At the r2SCAN level, Hf₂TiO₆ (P4₂/mnm, No. 136) shows a shear modulus of 112.1 GPa and a modulus of elasticity of 289 GPa.

According to HSE06, InNbO4 (P2/c) has a net magnetization of 0.0 μB per atom.

According to r2SCAN, Ba₄Nd₂Cu₆O₁₃ (Fmmm, No. 69) has a heat of formation of -2.1 eV per atom.

According to r2SCAN, a (11-21) slab of LaIrSn (P-62m, No. 189) has a surface energy σ of 1.1 J/m2.

At the r2SCAN level, a (1 0 1) slab of Li₅PS (P4/mmm, No. 123) shows a surface energy σ of 0.5 J/m2.

According to r2SCAN+DMFT at 600 K with a fixed double counting, Fe5CoGa2 (Pbam) (double counting: fixed, bands: r2scan, kelvin: 600) has a DMFT magnetic-ion character of the band-edge states (lesser of the two edge values, 0 if there is no gap or a broad band defines it) of 0.00 % and a DMFT lasting moment m averaged over the Fe sites of 1.63 μB.

According to r2SCAN, Ti₅NbC₃ (C2/m, No. 12) has a volumetric mass density of 5.11 g/cm3, an energy relative to the most stable decomposition products of 82 meV/atom, a cohesive energy Ec of 6.53 eV per atom and a total DOS at the Fermi energy of 0.53 per eV per atom.

According to r2SCAN+rVV10, InAsTe₃ (Cm, No. 8) has an average volume per atom of 30 Å³/atom.

At the G0W0@r2SCAN, before the exciton level, GaSI (Pnnm, No. 58) shows a calculated G₀W₀ quasiparticle gap (excitonic effects neglected) of 2.75 eV.

At the r2SCAN level, CaCl₂ (Pbcn, No. 60) shows a net magnetization of 0.0 μB per atom.

At the r2SCAN+rVV10 level, AgGa(SeO₄)₂ (R-3, No. 148) shows a heat of formation of -0.9 eV per atom.

At the r2SCAN level, a (1 1 0) slab of Rb₂SrCl₄ (Pbam, No. 55) shows a surface energy σ of 0.2 J/m2.

According to r2SCAN, KYMnWO6 (P21) has a calculated energy gap of 1.9 eV.

According to G0W0@r2SCAN, before the exciton, Na4SiO4 (P-1) has a calculated G₀W₀ quasiparticle gap (excitonic effects neglected) of 6.79 eV.

At the HSE06 level, kieserite (MgSO₄·H₂O) shows a calculated Eg (direct) of 7.77 eV.

At the r2SCAN+U, by a search for non-collinear orders level, FeGeO3 clinopyroxene (C2/c) shows a net magnetisation with non-collinear spins allowed of 0.00 μB per formula unit.